First-principles data

Q: What does r2SCAN give for a suspended (110)-oriented film, 1.12 nm in thickness, of trimolybdenum silicide in Pm-3n (conduction along [001] at 300 K, 13 layers of atoms, each face ending in silicon) (remark: not checked against measurements)?
A: The width-normalized ballistic conductance is 8.35 G₀/nm, the specific ballistic conductance Gb/A is 0.576 ×10¹⁵ S/m², the ballistic conductance per unit area relative to bulk is 0.698 and the (σ/τ)/(σ/τ)_bulk at equal constant τ is 0.490.

Task: estimate the r2SCAN+rVV10//rev-vdW-DF2 result for Si3H8* → SiH3SiH2SiH2* + H* on NiSi(111) (Ni/Si-terminated) with 1.9 nm⁻² of preadsorbed acetylacetonate (1.54 nm² cell, acac: acetylacetonate) (remark: the same calculation in rev-vdW-DF2 missed its lab check on clean surfaces' barriers; the clean surface's cell may differ in width; it binds differently on the clean surface).
Answer: ΔETS relative to the clean surface (gas-phase reference for both) 0.61 eV

Q: What does rev-vdW-DF2//r2SCAN+rVV10 give for the reaction S-H* + AlMe3 → S-AlMe2* + CH4 (first ligand exchange) on Ge(100)-(2×1), with one SH and one H on each dimer, and every SH on the same side of the row (1.28 nm² cell) (remark: not checked against measurements)?
A: The binding energy before reaction (negative if bound) is -0.72 eV, the reaction energy after desorption of the gaseous product, relative to the separated reactants is -1.97 eV, the overall reaction energy at the best site found, separated reactants to separated products is -2.03 eV, the energy of the adsorbed products relative to the separated reactants, before desorption is -2.12 eV and the desorption energy of the gaseous product is 0.15 eV.

Q: What does HSE06 give for a defect pair of a beryllium substitutional on aluminum and a magnesium substitutional on aluminum in wurtzite aluminium nitride (charge -1, spin 1/2, about Cs symmetry, nucleus: Mg with 4 N at 1.98 to 2.20 Å, part of the defect, 2.2 Å from the atom with the most spin) (remark: the isotropic part lacks core polarization)?
A: The ²⁵Mg principal hyperfine coupling constant of smallest magnitude is -0.55 MHz, the principal value of A(²⁵Mg) with the second-largest magnitude is 6.07 MHz and the largest-magnitude ²⁵Mg A-tensor eigenvalue is 6.08 MHz.

Task: estimate the r2SCAN result for interstitial O in amorphous Ga-Zn oxide (Ga:Zn = 5:1) (charge 0, as a peroxide ion, with O bonded to Ga at 1.98 Å, Zn at 2.02 Å, and O bonded to Ga at 1.89 Å, Zn at 2.06 Å) (remark: a learned potential made the glass).
Answer: r(O–O) 1.469 angstrom, highest defect-mode frequency in the harmonic, fixed-host approximation 920 cm⁻¹ and mean Bader atomic charge QB of the specified O atoms -0.71 e

Task: estimate the r2SCAN ΔSCF on r2SCAN+rVV10 geometries result for an O atom (in C4H12NO3Si; bonded to O and Si) of the adsorbed product of the step O-SiMe2(NMe2)* + O3 → O-SiMe(NMe2)(OOOMe)* (earlier: SiMe2(NMe2)2 binds at O-H and loses NMe2 as HNMe2) on α-cristobalite SiO2(101) surface with 4.9 single silanol groups per nm² (adsorbate coverage of 0.61 per nm²) (remark: its lab check passed, but had no case like this; the product may have lower forms; less sure, as electrons probably drifted into a level that the hole pulls down).
Answer: O 1s BE (vs. E_vac of the adsorbate-free surface, one-point calibration to experiment) 537.79 eV, ΔBE(O 1s) vs. the substrate peak -0.18 eV and final-state contribution to the O 1s core-level shift relative to the substrate peak -0.80 eV

Q: What does optB88-vdW//rev-vdW-DF2 give for the reaction SiH3CH3* → SiH2CH3* + H* on Si-terminated MnP-type RhSi(011) (axes b < a < c) precovered with 20.2 Rh per nm² (1.58 nm² surface supercell) (remark: the same calculation in rev-vdW-DF2 missed its lab check on clean surfaces' barriers; the saddle has no imaginary mode on a rigid slab; the saddle is mainly another motion than the bond's breaking; further bonds break past the saddle)?
A: The Ea,rev (from separately adsorbed products) is 1.98 eV and the energy of the activated complex relative to the reactant in the gas phase is -1.10 eV.

Q: What does HISS give for a vacant O site near the amorphous Al2O3/monolayer MoS2 interface (d = 2.6 Å from interface 2 into a-Al2O3, local coordination 3 × Al) (remark: one site in one model; a nearby site is lower; a lower state of another sort isn't counted; not converged with the cell's size; a lower structure may be missing; the same calculation in HSE06 missed its lab check)?
A: The thermodynamic charge transition level ε(+2/+1) relative to the valence band maximum of monolayer MoS2 is 1.93 eV.

Q: What does LAK on r2SCAN geometries give for an O atom (bonded to 4 In; 3.20 Å from the defect) at interstitial H (charge -1; as H on metal; nearest metals In at 1.8 Å, In at 1.9 Å, Zn at 2.2 Å, Zn at 3.5 Å and In at 3.5 Å) in amorphous indium-zinc oxide (5:1 In:Zn) (remark: such values missed their lab check; a learned potential made the glass; usually not the lowest form at this charge)?
A: The nuclear quadrupole coupling constant C_Q of ¹⁷O is 1.39 MHz.

Q: What does PBEsol give for a single Ni adatom on diamond(111) passivated by one H per top-layer C atom (remark: the same calculation in r2SCAN+rVV10 missed its lab check on barriers; it has partly or wholly broken a bond of the surface)?
A: The hopping barrier along the easiest diffusion direction is 0.730 eV.

Q: What does binary-encounter-Bethe (BEB) theory on G0W0 levels//ωB97X-D3(BJ) give for gaseous HfCl3(OAc) (name: (acetato)trichlorohafnium) (remark: not checked against measurements)?
A: The peak electron-impact TICS is 21.1 Å² and the incident electron energy at maximum ionization cross section is 77 eV.

Q: What does harmonic transition-state theory on optB88-vdW//rev-vdW-DF2 give for the reaction Ni(CH2CHCH2)(Cp)* → Ni(Cp)* + CH2CHCH2* on Al-terminated NiAl(100) (remark: the same calculation in rev-vdW-DF2 missed its lab check on barriers; the saddle has no imaginary mode on a rigid slab; the barrier may be too low, as DFT didn't follow the whole path)?
A: The log10 k_fwd (s⁻¹) at 200 °C is 11.5, the log10 k_fwd (s⁻¹) at 300 °C is 11.7, the log10 k_fwd (s⁻¹) at 400 °C is 11.8, the log10 of the reverse reaction rate per site in s⁻¹ at unit coverages and 300 °C is 0.7 and the base-10 logarithm of the reactive sticking coefficient at 300 °C is 0.0.

Task: estimate the r2SCAN ΔSCF result for an O atom (neighbours Ga at 1.83 Å (which has 4 O), Zn at 2.00 Å (5 O), In at 2.38 Å (6 O), In at 2.38 Å (5 O); 2.33 Å from the defect) at an O vacancy (charge +2; the missing O was bonded to 1 In, 1 Ga and 2 Zn; nearest metals Ga at 2.3 Å, Zn at 2.3 Å, Zn at 2.5 Å, In at 2.6 Å and Zn at 3.1 Å) in amorphous In-Ga-Zn-O (In:Ga:Zn = 3:2:1) (remark: not checked against measurements; a learned potential made the glass; without the cell's charged background, about 0.2 eV higher per unit of positive charge).
Answer: XPS chemical shift ΔEb of the O 1s level relative to its mean in the defect-free film 0.44 eV

Q: What does r2SCAN give for Pd on N's site in Ti2CN in I41/amd (an ordered alloy) (remark: not checked against measurements)?
A: The solution energy of Pd relative to bulk Pd and N2 is 6.58 eV.

Q: What does PBE0-D3(BJ) on r2SCAN+rVV10 geometries give for the reaction Zr-O + NH3 → Zr-NH2 + H-O of one molecule with one Zr-O bond in amorphous ZrSiO4 (at one 1.99 Å bond picked as typical, with the attacked Zr bonded to 6 O, and the leaving O to 3 Zr at angles of 107° and 119° to the bond) (remark: the same calculation in r2SCAN+rVV10 missed its lab check on reaction energies; a learned potential made the glass; other bonds change too; the search is unsure in glasses with a metal; the attacked bond doesn't fully break)?
A: The overall reaction energy from the free gas molecule and guest-free glass to the product (negative if downhill) is 0.96 eV.

Q: What does PBEsol on r2SCAN geometries give for antimony at an interstitial site in TaTiN2 in I41/amd (chemically ordered alloy) (remark: not checked against measurements; it pushes an atom of N off its site)?
A: The E_sol(Sb) vs. bulk Sb is 12.88 eV.